Simulation summary

GaN(10-10) facet whose top Ga atoms each carry one OH and whose top N atoms each carry one H, etch step *Ga + *OH + HF(g) → *Ga-F + H2O(g) (HF turning OH into H2O), cell area 0.99 nm² by HSE06-D3(BJ)//r2SCAN+rVV10 (remark: not checked against measurements) → adsorption energy before reaction (negative if bound) -0.78 eV, reaction energy (from the separated reactants to the separated products) -0.20 eV, reaction energy (from the separated reactants to the separated products, at the best site found) -0.20 eV, reaction energy (from the separated reactants to the adsorbed products, before desorption) -0.63 eV, desorption energy of the gaseous product 0.42 eV